First-principles data

crystal	symmetry	functional	atomic volume [Å³ per atom]
Sc3CoBC3	Cm, monoclinic	GGA-PBE	11.6
LaBiAl2O6	P4/mmm, tetragonal	r²SCAN	10.7